First-principles data

CuMg2P2O8 (P-1, no. 2); r2SCAN and HSE06; frequency ω of the strongest infrared-active mode 970 1/cm; intensity of the strongest infrared line 1590 km/mol; total infrared intensity 8050 km/mol; max. polar LO freq. 1203 1/cm
lanthanum tantalum oxynitride (Fmmm, no. 69); r2SCAN+SOC (remark: The undoped crystal's own electrons and holes change the coefficient by 10 μV/K or more up to 10¹⁹ per cm³ at 900 K, and the second set's often at heavier doping and lower temperature too. Those values hang on the gap, and on giving electrons and holes the same relaxation time. r2SCAN usually makes a gap too narrow. HSE06 gives these bands a gap of 1.60 eV); conductivity-to-relaxation-time ratio (undoped, a direction, 600 K) 0.00043 ×10¹⁸ per Ω m s; conductivity-to-relaxation-time ratio (undoped, a direction, 900 K) 0.019 ×10¹⁸ per Ω m s; b-axis electrical conductivity per relaxation time σ/τ of the undoped material at 600 K 0.00096 ×10¹⁸ per Ω m s; b-axis electrical conductivity per relaxation time σ/τ of the undoped material at 900 K 0.046 ×10¹⁸ per Ω m s; undoped electrical conductivity over relaxation time along the c axis at 600 K 0.0016 ×10¹⁸ per Ω m s; undoped electrical conductivity over relaxation time along the c axis at 900 K 0.072 ×10¹⁸ per Ω m s
TiMnIrSn (F-43m); r2SCAN meta-GGA; lattice vibrational free energy at 50 K 28 meV per atom; lattice vibrational free energy at 100 K 23 meV per atom; lattice vibrational free energy at 200 K 2 meV per atom; lattice vibrational free energy at 298 K -31 meV per atom; lattice vibrational free energy at 600 K -173 meV per atom; lattice vibrational free energy at 1000 K -422 meV per atom
Al3InTe4 (P6_3mc, no. 186), T = 600 K; r2SCAN+rVV10; cutoff frequency for 50% of the phonon heat transport in 100 nm grains 59 1/cm; cutoff frequency for 90% of the phonon heat transport in 100 nm grains 90 1/cm
BZT (barium zinc tantalum oxide), p-type conduction; r2SCAN+SOC; S (300 K, doping 1e+18 cm⁻³) 770 μV/K; S (300 K, doping 1e+19 cm⁻³) 572 μV/K; S (300 K, doping 1e+20 cm⁻³) 378 μV/K; S (300 K, doping 1e+21 cm⁻³) 195 μV/K
In4As3P (Pmm2), at 300 K; r2SCAN+rVV10; median mean free path Λ of thermal energy carriers 700 nm; median group velocity of heat-carrying phonons 2.3 km/s; median lifetime of the phonons responsible for heat conduction 310 ps
lithium manganese borate (P-6, no. 174); r2SCAN+U; lattice vibrational free energy at 50 K 92 meV per atom; lattice vibrational free energy at 100 K 91 meV per atom; lattice vibrational free energy at 200 K 84 meV per atom; lattice vibrational free energy at 298 K 71 meV per atom; lattice vibrational free energy at 600 K 1 meV per atom; lattice vibrational free energy at 1000 K -145 meV per atom
rock-salt calcium monoselenide (Fm-3m, no. 225), conduction electrons; HSE06+SOC; maximum power factor per unit relaxation time (PF/τ) at 300 K 10 ×10¹⁰ W/(m K² s); maximum power factor per unit relaxation time (PF/τ) at 600 K 28 ×10¹⁰ W/(m K² s); maximum power factor per unit relaxation time (PF/τ) at 900 K 51 ×10¹⁰ W/(m K² s)